Simulation summary

Q: What does rev-vdW-DF2 give for As incorporated on the Se sublattice (next to 3 Ag, 1 Bi and 2 Sb) in Ag₂BiSbSe₄ (#74) (site fraction 1/16) (remark: doubtful: it includes the strain energy of another functional's geometry)?
A: The energy of substitution is 0.82 eV.

Task: estimate the HSE06 hybrid DFT result for W incorporated on the Mo sublattice in TaNbMoCr (#216) (site fraction 1/8) (remark: doubtful: it includes the strain energy of another functional's geometry).
Answer: energy of substitution 0.25 eV

Q: What does DFT (PBEsol) give for Zn incorporated on the Al sublattice (15-fold site) in Fe₃Al₂Si₃ (#2) (site fraction 1/8)?
A: The energy of substitution is 0.87 eV.

Task: estimate the DFT (PBEsol) result for Hf incorporated on the Y sublattice in Y₂Pt₃CuGa₄ (#21) (site fraction 1/6).
Answer: energy of substitution 1.52 eV

Q: What does vdW-DF2 give for Ti incorporated on the Cr sublattice in MgCr₂Te₄ (#141) (site fraction 1/8) (remark: doubtful: it includes the strain energy of another functional's geometry)?
A: The energy of substitution is -1.06 eV.

Q: What does r²SCAN+SOC give for Sn substituting for Al (next to 4 P) in Ga3Al2P4Sb (Cm) (1 in 6)?
A: The energy of substitution is 2.38 eV.

Q: What does LAK give for As incorporated on the Se sublattice (10-fold site) in Sr₂Bi₂O₂Se₃ (#12) (site fraction 1/9) (remark: doubtful: it includes the strain energy of another functional's geometry)?
A: The energy of substitution is 2.22 eV.

Task: estimate the DFT (PBEsol) result for Bi incorporated on the W sublattice (site 1 of 3) in Ta₃W₃Mo (#8) (site fraction 1/12).
Answer: energy of substitution 3.08 eV

Task: estimate the HSE06 hybrid DFT result for Be substituting for Mg (site 2 of 2) in Mg2Cd3Zn3S8 (Pm) (1 in 4) (remark: doubtful: it includes the strain energy of another functional's geometry).
Answer: energy of substitution 1.26 eV

Task: estimate the PET-OMat-S (machine-learned potential) result for Ga incorporated on the B sublattice in W₃B₂ (#127) (site fraction 1/12).
Answer: energy of substitution 2.59 eV

Q: What does DFT (PBEsol) give for Sr incorporated on the La sublattice (7-fold site) in La₂SiO₅ (#14) (site fraction 1/8)?
A: The energy of substitution is 3.74 eV.

Task: estimate the r2SCAN meta-GGA result for Pt substituting for Ni in RuNiCu8Al2 (P3m1) (1 in 4).
Answer: energy of substitution -0.37 eV